Simulation summary

Within DFT-LDA, the (1 1 0) B2 ScAg surface (slab thickness = 14.6 Å) (remark: doubtful: it includes the strain energy of another functional's geometry) is found to have a surface energy γ of 1.34 J m⁻².

Within DFT (PBEsol), a film, in (001) orientation, of Al2 Ti1 (ca. 12 Å thick, outermost aluminum exchanged for silicon) is found to have a calculated E_g of 0.00 eV.

Within PBE+D3, the neutral I_Br defect in ordered CsI0.75Br0.25 (Im-3m) (32-atom supercell, referenced to the pure elements) (remark: doubtful: it includes the strain energy of another functional's geometry) is found to have an energy of formation of 0.20 eV.

Within DFT-LDA, HfSnS2Se2 (C2/m) (remark: doubtful: it includes the strain energy of another functional's geometry) is found to have a ΔH_f of -0.89 eV/atom.

Within DFT (PBEsol), the (11-20) surface of Ba2N (R-3m) (7.9 Å film) is found to have an electronic DOS in a window of about ±0.2 eV centered on the Fermi energy of 0.418 states/eV per atom.

Within DFT-LDA, the Ge_As defect in As2 B3 Sb1 (Imm2) (site fraction 1/10) (remark: doubtful) is found to have an energy of substitution of 0.74 eV.

The Ga_Zn defect in hcp zinc metal (P63/mmc) (site fraction 1/36) was studied in DFT (PBEsol) (remark: doubtful), where its energy of substitution equals 0.33 eV.

Within r2SCAN meta-GGA, N substituting for B in RuB2 (Pmmn) (1 in 16) (remark: doubtful: it includes the strain energy of another functional's geometry) is found to have an energy of substitution of 1.35 eV.

Ce2 Fe1 Ir1 Si2 (P-4m2) was studied in DFT (PBEsol), where its maximum atom-resolved spin moment equals 0.595 μ_B.

The (10-10) surface of CoSe (P63/mmc) (12.3 Å film) was studied in DFT (PBEsol), where its WF equals 4.92 eV.

Within WC, the (100) surface of In2GaP3 (I-4m2) (6.1 Å film) is found to have an electron affinity of 4.67 eV.

Within DFT (PBE), a film, in (001) orientation, of iron monoboride (FeB) (ca. 7 Å thick, outermost boron exchanged for gallium) is found to have a WF of 4.25 eV.

Within PET-OMat-S (machine-learned potential), a two-dimensional crystal of Mo3 Se5 Te1 is found to have a ΔH_f of -0.61 eV/atom.

Ba2 Nb1 O6 Sn1 (P4/mmm) was studied in r2SCAN meta-GGA (remark: doubtful), where its electronic DOS in a window of about ±0.4 eV centered on the Fermi energy equals 0.154 states/eV per atom.

Within r2SCAN meta-GGA, a film, in (001) orientation, of titanium disilicide (TiSi2) (ca. 11 Å thick, outermost titanium exchanged for zirconium) is found to have a WF of 3.23 eV.

In3 O6 Sc1 (R3) was studied in DFT (PBEsol), where its unit-cell parameter a equals 5.464 Å, its cell length c equals 14.50 Å, its density ρ equals 6.449 g/cm^3, its mean distance to the closest neighbouring atom equals 2.104 Å and its mean separation ⟨d⟩ between indium and its 6 closest neighbors equals 2.197 Å.

The (1 0 0) facet of zirconium(IV) oxide (ZrO2) (P42/nmc) (slab thickness = 9.0 Å) was studied in DFT (PBE), where its mean distance to the closest neighbouring atom equals 2.065 Å, its height difference between the highest and lowest nuclei in the film equals 7.391 Å and its shortest nearest-neighbor distance equals 2.015 Å.

Within PBE+D3(BJ), the (10-10) surface of Ga3AlIn2N6 (P31m) (14.8 Å film) is found to have an ionization potential (IP) of 5.43 eV.

A sheet of GeSb2Te4 (R3m) (1 layer) was studied in DFT-LDA (remark: doubtful), where its ionization potential (IP) equals 4.68 eV.

Within r2SCAN+D3(BJ), Mo1 S4 Sn1 (P-6m2) is found to have a ΔH_f of -0.55 eV/atom.

Within WC, ordered Ga0.6Al0.4P0.8As0.2 (Cm) is found to have a calculated E_g of 1.35 eV.

Within MS2, the neutral Al_Si defect in Al1 Si1 Sr1 (P-6m2) (24-atom supercell, referenced to the pure elements) (remark: doubtful: it includes the strain energy of another functional's geometry) is found to have an energy of formation of 0.28 eV.

The neutral F_i defect in rock-salt lithium fluoride (32-atom supercell) was studied in PW91, where its total spin moment m_s of the cell equals 1 μ_B and its maximum atom-resolved spin moment equals 0.404 μ_B.

ordered Ge0.5Si0.5CrTe3 (R3) was studied in MACE-MPA-0+D3(BJ) (machine-learned potential), where its lowest optical phonon frequency at Γ (imaginary shown as negative) equals 64.60 cm^-1.

ordered Si0.75Ge0.25 (P-4m2) was studied in DFT (PBEsol), where its density ρ equals 3.136 g/cm^3, its mean distance to the closest neighbouring atom equals 2.372 Å, its mean separation ⟨d⟩ between germanium and its 4 closest neighbors equals 2.398 Å and its mean separation ⟨d⟩ between silicon and its 4 closest neighbors equals 2.375 Å.

the (11-20) C1 Ti1 Zr1 surface (R3m) (slab thickness = 6.4 Å) was studied in DFT (PBEsol), where its WF equals 3.04 eV.

C1 Ge1 Si2 (P-4m2) was studied in DFT-LDA, where its bulk modulus B_0 equals 127 GPa.

The neutral V_Cu defect in B1 Cu1 S2 (I-42d) (32-atom supercell) was studied in r2SCAN meta-GGA, where its calculated HOMO-LUMO energy gap ΔE_HL equals 0.000 eV.

Within r2SCAN meta-GGA, Sb substituting for Ta in Ta2O2F3 (C2/c) (1 in 8) (remark: doubtful) is found to have an electronic DOS in a window of about ±0.4 eV centered on the Fermi energy of 0.243 states/eV per atom.

ordered Cd2P3I0.5Cl0.5 (C2) was studied in PET-OMat-S (machine-learned potential), where its transverse wave speed c_T in a polycrystalline solid equals 2.171 km s⁻¹ and its θ_D from the mean sound velocity equals 248.8 K.

ScInO3 (R32) was studied in DFT (PBEsol), where its electron effective mass m* equals 0.34 m_e.

Within vdW-DF, the (11-20) surface of ferroelectric LiTaO3 (R3c) (7.8 Å film) is found to have an ionization potential (IP) of 7.07 eV.